Calculations on Nb9Ga4C8 (R-3m) with r2SCAN yield a volume of 13.0 Å³ per atom.

With r2SCAN+U, we obtain for LiMn2FeO6 (C2/m) a bulk modulus of 75 GPa.

With HSE06+D3, we obtain for HgCdGeS4 (Pc) a volume of 22.7 Å³ per atom.

With PBEsol, we obtain for the (101) surface of Ti5Ga2 (P21/m) a surface energy of 2.22 J/m².

With r2SCAN, we obtain for CeThSb2 (R-3m) an energy of formation of -1.28 eV per atom.

With PET-MAD corrected by r2SCAN, by classical dynamics, we obtain for CuSbSe (Pmn21) (remark: an upper limit) a log tracer diffusion coefficient of Cu (or its upper limit) at 600 K in the perfect crystal of -8.57 log₁₀ of cm²/s.

Calculations on LiSr2(SO4)2(OH) (P31) with r2SCAN yield a calculated least direct gap of 5.70 eV.

Calculations on cubic perovskite PbZrO3(211) surface with r2SCAN (remark: perhaps lowered by a distortion) yield a surface energy of 0.91 J/m².

Calculations on Pt3Cu4Be16Ge (P-43m) with r2SCAN yield an energy of formation of -0.32 eV per atom.

With r2SCAN, we obtain for W18O53(O2) (P-1) an energy of formation of -2.25 eV per atom.

Calculations on CuInSi2P4 (I-4) with DD-r2SCANH with spin-orbit coupling yield a calculated band gap of 1.61 eV.

Calculations on BaV(BO3)2 (R-3) with r2SCAN+U yield a volume of 11.8 Å³ per atom.

With r2SCAN+U+rVV10, we obtain for the (01-12) surface of LuCuO2 (R-3m) a surface energy of 1.04 J/m².

Calculations on Ba2C3 (C2/m) with r2SCAN+rVV10 yield an energy of formation of -0.12 eV per atom.

With r2SCAN, we obtain for interstitial H in LiBC (P-6m2) a binding energy of one added H atom of -1.39 eV, a volume that one added H atom takes up of 1.2 Å³ and a change of the cell's net moment with one H atom added of 0.00 μB.

Calculations on KAsF6 (R-3) with r2SCAN yield a bulk modulus of 21 GPa.

With r2SCAN, we obtain for ErPt2 Laves phase(100) surface a surface energy of 1.60 J/m².

Calculations on Y6In2O (Fm-3m) with r2SCAN yield a bulk modulus of 65 GPa.

With r2SCAN, we obtain for LaTaO4 (P2/c) a shear modulus of 63 GPa and a Young's modulus of 165 GPa.

Calculations on BaMgO2 (P3121) with r2SCAN+rVV10 yield a volume of 16.8 Å³ per atom.

Calculations on FeHfTe (F-43m) with r2SCAN+rVV10 yield a bulk modulus of 160 GPa.

With r2SCAN, we obtain for LaYPd5Si2(113) surface (P4/mmm) a surface energy of 1.39 J/m².

With LDA, we obtain for Ni2PtP (Cmcm) a density of 12.44 g/cm³, an energy above competing phases of -36 meV/atom and a states at Fermi level of 0.38 per eV per atom.

With r2SCAN, we obtain for Tb6ThSe8(101) surface (Cmmm) an adsorption energy of H by r2SCAN of -0.16 eV.